## GaAlN2 [Pmn2_1]
PBE results
a-axis length: 3.172 Å
b: 5.495 Å
cell parameter along the c axis: 5.136 Å
density: 4.627 g/cm^3
average nearest-neighbour interatomic distance: 1.915 Å
mean interatomic distance between gallium and its 4 nearest neighbouring atoms: 1.965 Å

## CdHgSe2 [P3m1], Zn at the Cd position (site 2 of 2), 1 of 8 replaced
PBEsol results
a-axis length: 4.305 Å
cell parameter along the c axis: 14.06 Å
average of the 4 shortest interatomic distances from the doping site: 2.484 Å
change in cell volume per atom: -1.440 %